Computed values

VW<sub>3</sub> (space group Cmmm) by PET-MAD-S 1.6 (machine-learned potential) → formation energy -0.1 eV per atom